{"compound": "hafnium dioxide", "space_group": "Pca2₁", "system": "polar o-phase (b < c < a setting), (001)[010] shear, remaining stresses relaxed", "method": "r2SCAN", "remark": "this method missed its lab check; the crystal gives way abruptly", "ideal shear strength (first maximum of the true stress) [GPa]": 9.55}
{"compound": "aluminium arsenide", "space_group": "F-43m", "system": "shear plane (001), shear direction [110], remaining stresses zero", "method": "PBEsol", "remark": "the same calculation in r2SCAN missed its lab check", "ideal shear strength (first maximum of the true stress) [GPa]": 10.9}
{"compound": "Rh2Si", "space_group": "Pnma", "system": "Co2Si-type structure, axes b < a < c, in shear on (010) along [100], other stresses relaxed", "method": "RPBE", "remark": "the same calculation in r2SCAN missed its lab check", "ideal shear strength (first maximum of the true stress) [GPa]": 12.0}
{"compound": "cadmium(II) sulfide", "space_group": "F-43m", "system": "shear plane (111), shear direction [1-10], remaining stresses zero", "method": "r2SCAN", "remark": "this method missed its lab check", "ideal shear strength (first maximum of the true stress) [GPa]": 2.29, "theoretical shear strength normalised by the shear modulus": 0.193}
{"compound": "indium(III) antimonide", "space_group": "F-43m", "system": "shear plane (111), shear direction [-1-12], remaining stresses zero", "method": "PBEsol", "remark": "the same calculation in r2SCAN missed its lab check", "ideal shear strength (first maximum of the true stress) [GPa]": 4.01}
{"compound": "ruthenium monosilicide", "space_group": "Pm-3m", "system": "shear plane (112), shear direction [-1-11], remaining stresses zero", "method": "RPBE", "remark": "the same calculation in r2SCAN missed its lab check; in r2SCAN an instability sets in before the peak", "ideal shear strength (first maximum of the true stress) [GPa]": 16.6}
{"compound": "dinickel silicide", "space_group": "Pnma", "system": "Co₂Si-type cell with c > a > b, [100] shear loading on (010), otherwise stress-free", "method": "RPBE", "remark": "the same calculation in r2SCAN missed its lab check", "ideal shear strength (first maximum of the true stress) [GPa]": 5.86}
{"compound": "palladium monosilicide", "space_group": "Pnma", "system": "MnP-type cell with c > a > b, [010] shear loading on (001), otherwise stress-free", "method": "r2SCAN", "remark": "this method missed its lab check; the structure may change to another form before the highest stress; in r2SCAN an instability sets in before the peak", "ideal shear strength (first maximum of the true stress) [GPa]": 8.89, "theoretical shear strength normalised by the shear modulus": 0.102}
{"compound": "Ru", "space_group": "P63/mmc", "system": "in shear on (0001) along [2-1-10], other stresses relaxed", "method": "RPBE", "remark": "the same calculation in r2SCAN missed its lab check; in r2SCAN an instability sets in before the peak", "ideal shear strength (first maximum of the true stress) [GPa]": 17.6}
{"compound": "indium(III) phosphide", "space_group": "F-43m", "system": "ordered alloy with Si on 1 of 8 P sites, charge-neutral In₈P₇Si cell with F-43m symmetry, sheared on the (111) plane in the [11-2] direction, remaining stresses relaxed to zero", "method": "HSE06 on r2SCAN geometries", "remark": "not checked against measurements; earlier instabilities weren't tested", "ideal shear strength (estimated at the r2SCAN peak strain) [GPa]": 5.01}
{"compound": "trimolybdenum silicide", "space_group": "Pm-3n", "system": "Cr₃Si structure, sheared on the (001) plane in the [010] direction, all other stresses zero", "method": "PBEsol", "remark": "the same calculation in r2SCAN missed its lab check; in r2SCAN an instability sets in before the peak", "ideal shear strength (first maximum of the true stress) [GPa]": 24.3}
{"compound": "copper dialuminide", "space_group": "I4/mcm", "system": "C16 phase, pure shear stress on the (110) plane in the [1-11] direction", "method": "r2SCAN", "remark": "this method missed its lab check", "ideal shear strength (first maximum of the true stress) [GPa]": 6.80, "theoretical shear strength normalised by the shear modulus": 0.126}